Simulation summary

harmonic transition-state theory on RPBE//rev-vdW-DF2 predicts that the reaction Ru(acac)3* → Ru(acac)2* + acac* on Al-terminated RuAl(100) (acac: acetylacetonate) (remark: the path may rise further; only an estimate, as no saddle converged) has a log10 k_fwd (s⁻¹) at 200 °C of 5.4, a log10 k_fwd (s⁻¹) at 300 °C of 6.8, a log10 k_fwd (s⁻¹) at 400 °C of 7.7, a lg(k_rev/s⁻¹) at 300 °C, site-normalised, unit coverages of -27.7 and a log10 of the fraction of gas-phase collisions with the surface that lead to reaction at 300 °C of -7.6.
transition-state theory on HSE06-D3(BJ)//r2SCAN+rVV10 gives the reaction O-H* + Ru(EtCp)2 → O-Ru(EtCp)* + EtCpH (Ru(EtCp)2 = bis(ethylcyclopentadienyl)ruthenium) at a full inhibitor layer of aniline (bound by aniline + OH* → C6H6N* + H2O; 4.5 per nm²), less one molecule per cell, on amorphous Al2O3 with 7.2 OH per nm² (1.11 nm² cell, gas at 10 Pa) (remark: not checked against measurements; a surface atom is drawn up, over an unknown barrier; crowded by its periodic images; from a constrained structure, not a true saddle; one patch of a glass that a learned potential made; the slab has a lower form; with estimated vibrations) a log10(k/s⁻¹) from the adsorbed state at 250 °C of -36.4.